First-principles data

YInAlN<sub>3</sub> (P3m1); PBE0; theoretical electronic band gap 3.42 eV
InSbTe<sub>3</sub> (Cc), in the BiSbTe<sub>3</sub> lattice; DFT (PBE); theoretical electronic band gap 0.52 eV
HfMo<sub>5</sub>CN<sub>5</sub> (P3m1), (0001)-plane biaxial strain: -2.25%, cell clamped out of plane; DFT (PBE); theoretical electronic band gap 0.00 eV
Ru<sub>4</sub>GeSi<sub>3</sub> (R3), (11-20) biaxial strain, ε = +4.5%; HSEsol (remark: doubtful: the k-points may have missed a band edge, or a crossing of bands); theoretical electronic band gap 0.34 eV